Simulation summary

Formula, Symmetry, Case, observed, Functional, Remark, Result
LaFeCuAl5, "Imm2, no. 44", [001]–[010] shear strain: +4.5%, -, r²SCAN, -, density of states within about 0.2 eV of the Fermi level 0.475 states/eV per atom; energy relative to the unstrained cell 5.975 meV/atom; shear stress 2.437 GPa
CrO, "P-62m, no. 189", -, -, DFT-LDA, not the ground state, density of states within about 0.2 eV of the Fermi level 1.057 states/eV per atom; spin polarisation near the Fermi level 86.25 %; largest spin moment on one atom 2.195 μB
V3B4, "Immm, no. 71", [001] axis strained uniaxially by -3%, -, r2SCAN+rVV10, -, density of states within about 0.2 eV of the Fermi level 0.380 states/eV per atom
ReAu3Cu, "C2/c, no. 15", cell parameters taken from MnAu3Cu, -, GGA-PBEsol, -, density of states within about 0.2 eV of the Fermi level 0.870 states/eV per atom; spin polarisation near the Fermi level -3.62 %; largest spin moment on one atom 0.842 μB
Ta3CoNi2Si3, P3m1, -, -, MN15-L, -, density of states within about 0.2 eV of the Fermi level 0.563 states/eV per atom
Ni7GaAs2, I4/mmm, -, -, MS-B86bl, -, density of states within about 0.2 eV of the Fermi level 0.428 states/eV per atom
orthorhombic WP, -, -, -, HSE, -, density of states within about 0.2 eV of the Fermi level 0.280 states/eV per atom; shear modulus (Hill average) 140.9 GPa; Young's modulus (Hill average) 355.7 GPa; Poisson's ratio (Hill average) 0.262; longitudinal speed of sound in a polycrystal 5.927 km/s; transverse speed of sound in a polycrystal 3.365 km/s
ScIr2Cd, "Fm-3m, no. 225", -, -, DFT-LDA, -, density of states within about 0.2 eV of the Fermi level 0.534 states/eV per atom; mean Fermi velocity 5.881 10⁵ m/s
Ca2N2S, C2/c, -, -, DFT-LDA, -, density of states within about 0.2 eV of the Fermi level 0.540 states/eV per atom
In4BSb2As3, R3m, -, -, SCAN+rVV10, -, density of states within about 0.2 eV of the Fermi level 0.118 states/eV per atom
TiCo4Pt, "F-43m, no. 216", -, -, r²SCAN, doubtful, density of states within about 0.2 eV of the Fermi level 1.102 states/eV per atom; spin polarisation near the Fermi level -56.32 %; shear modulus (Hill average) 79.67 GPa; Young's modulus (Hill average) 212.0 GPa; elastic constant C11 307.1 GPa; elastic constant C12 158.8 GPa
NbWAu8, "P4/m, no. 83", -, -, WC, -, density of states within about 0.2 eV of the Fermi level 0.992 states/eV per atom
Ca2LaPt2PdPb3, "Amm2, no. 38", -, -, optPBE-vdW, -, density of states within about 0.2 eV of the Fermi level 0.624 states/eV per atom
GaSb, "Cmcm, no. 63", -, -, GGA-PBEsol, -, density of states within about 0.2 eV of the Fermi level 0.351 states/eV per atom; mean Fermi velocity 10.87 10⁵ m/s; energy relative to the wurtzite structure 108.8 meV/atom
MnAl, "Pm-3m, no. 221", under biaxial strain of +0.5% in the (110) plane, "unstrained MnAl (τ, P4/mmm): ordered moment 1.94 μB (for Mn)", r²SCAN, -, "density of states within about 0.2 eV of the Fermi level 0.511 states/eV per atom; mean Fermi velocity 5.599 10⁵ m/s; spin polarisation near the Fermi level -39.42 %; largest spin moment on one atom 3.345 μB; energy relative to the unstrained cell 0.629 meV/atom; mean in-plane stress, positive in tension 1.253 GPa"
Ru2CoAgAl6, Amm2, at 15 GPa, -, AM05, -, density of states within about 0.2 eV of the Fermi level 0.349 states/eV per atom
tetragonal YC2, -, "under uniaxial strain of +2% in the [110] direction, other dimensions fixed", -, DFT-LDA, -, "density of states within about 0.2 eV of the Fermi level 0.240 states/eV per atom; mean Fermi velocity 9.810 10⁵ m/s; energy relative to the unstrained cell 3.812 meV/atom; uniaxial stress, positive in tension 4.621 GPa"
Au2GaSn2, "Cmc2_1, no. 36", "under uniaxial strain of +2.4% in the [010] direction, other dimensions fixed", -, HSE12s, -, "density of states within about 0.2 eV of the Fermi level 0.224 states/eV per atom; energy relative to the unstrained cell 4.752 meV/atom; uniaxial stress, positive in tension 2.587 GPa"
TaNb4MoC3, "Cm, no. 8", -, -, revTPSS, -, density of states within about 0.2 eV of the Fermi level 0.385 states/eV per atom
Ag2AuSb4, C2/m, -, -, HSE, -, density of states within about 0.2 eV of the Fermi level 0.433 states/eV per atom
GeSeTe, -, "sheet, biaxially strained in plane by -0.5%", -, HSE, -, "density of states within about 0.2 eV of the Fermi level 0.324 states/eV per atom; energy relative to the unstrained cell 1.470 meV/atom; mean in-plane stress, positive in tension -0.512 N/m"
Ti4Ga2S, C2/m, on the lattice of Zr4Ga2S, -, GGA-PBEsol, -, density of states within about 0.2 eV of the Fermi level 1.003 states/eV per atom
TaMn2Ga, P4/mmm, "+3.6% biaxial strain in the (001) plane, other dimensions held", -, PBEsol+SOC, -, "density of states within about 0.2 eV of the Fermi level 0.708 states/eV per atom; largest spin moment on one atom 1.344 μB; largest orbital moment on one atom, in size 0.046 μB"
VNb5Sn2, "P-4m2, no. 115", under biaxial strain of +0.8% in the (100) plane, -, r²SCAN, "doubtful: the cells may differ in a second way, such as a distortion that only some of them made, so their differences needn't come from the stated change", "density of states within about 0.2 eV of the Fermi level 1.267 states/eV per atom; energy relative to the unstrained cell -0.647 meV/atom; mean in-plane stress, positive in tension 1.333 GPa"
Y4SeTe5, "C2/m, no. 12", -, -, r2SCAN+SOC, -, density of states within about 0.2 eV of the Fermi level 0.096 states/eV per atom
half-Heusler ErNiSb, -, under biaxial strain of +1% in the (110) plane, -, HSE12s, -, density of states within about 0.2 eV of the Fermi level 0.028 states/eV per atom; spin polarisation near the Fermi level 17.01 %; largest spin moment on one atom 3.038 μB
MnS2, "P-3m1, no. 164", "+3.6% (0001) biaxial strain, out-of-plane dimension fixed", "unstrained MnS2 (Pa-3): ordered moment 5 μB (for Mn, 4.2 K)", DFT-LDA, -, density of states within about 0.2 eV of the Fermi level 0.676 states/eV per atom; mean Fermi velocity 2.585 10⁵ m/s; spin polarisation near the Fermi level -52.42 %; largest spin moment on one atom 2.504 μB; magnetocrystalline anisotropy (positive for an easy axis) -0.056 meV/atom; magnetocrystalline anisotropy per volume (positive for an easy axis) -0.559 MJ/m³
Zr2CoSi2, "C2/m, no. 12", [001] axis strained uniaxially by +0.75%, -, r²SCAN, -, "density of states within about 0.2 eV of the Fermi level 0.671 states/eV per atom; energy relative to the unstrained cell 0.680 meV/atom; uniaxial stress, positive in tension 1.871 GPa"
PrVOSe2, "C2/m, no. 12", under biaxial strain of -0.5% in the (001) plane, -, GGA-PBEsol, -, "density of states within about 0.2 eV of the Fermi level 1.765 states/eV per atom; spin polarisation near the Fermi level 97.93 %; largest spin moment on one atom 1.895 μB; energy relative to the unstrained cell 0.610 meV/atom; mean in-plane stress, positive in tension -0.989 GPa"
TiMoAuAl5, "Pmm2, no. 25", -, -, r²SCAN, -, density of states within about 0.2 eV of the Fermi level 0.463 states/eV per atom; shear modulus (Hill average) 79.99 GPa; Young's modulus (Hill average) 201.4 GPa; Poisson's ratio (Hill average) 0.259; longitudinal speed of sound in a polycrystal 6.195 km/s; transverse speed of sound in a polycrystal 3.535 km/s
Nb3TeSe, "Cmcm, no. 63", -, -, DFT-LDA, doubtful, density of states within about 0.2 eV of the Fermi level 0.501 states/eV per atom
NbPtPb, "P-62m, no. 189", -, -, optPBE-vdW, -, density of states within about 0.2 eV of the Fermi level 1.063 states/eV per atom